DFT results

| crystal | space group | system | method | remark | result |
|---|---|---|---|---|---|
| gallium(II) sulfide | - | two-dimensional crystal, two layers, turned 180°, S over a hollow | r2SCAN+D3(BJ) | - | lattice constant a 3.576 Å; mean distance to the nearest neighbour 2.327 Å; height between the outermost atoms 12.36 Å; spacing of the two layers' centres 7.779 Å |
| nickel bromide | - | two-dimensional crystal, two layers, turned 180°, Br over a deeper Br | LDA | - | largest spin moment on one atom 1.338 μB |
| Co2Sb2PS | Pm | - | LDA | - | energy of formation -0.40 eV per atom |
| tetragonal BaSrTiSnO₆ | P4/mmm, tetragonal | 2 + 2 superlattice | rigid-ion Morse (force field) | - | shear modulus (Hill average) 92.78 GPa; Young's modulus (Hill average) 233.0 GPa; elastic constant C11 256.9 GPa; elastic constant C12 107.7 GPa; elastic constant C13 109.7 GPa; elastic constant C33 263.7 GPa |
| orthorhombic BaSnAsI | Pmm2, orthorhombic | - | HSE | doubtful: the step to a band edge, which was taken from another method's bands, may not hold here | calculated band gap 0.41 eV |
| trigonal ordered InAl₀.₅Ga₀.₅O₃ | P3̄m1, trigonal | 2 + 2 superlattice | MACE-MPA-0+D3(BJ) (machine-learned potential) | - | energy of formation -2.23 eV per atom |
| cubic RuCoZnSi | F4̄3m, cubic | - | GGA-PBEsol | - | calculated band gap 0.00 eV |
| Ni2GeSi | Pmm2 | - | PW91 | - | density of states within about 0.4 eV of the Fermi level 0.317 states/eV per atom |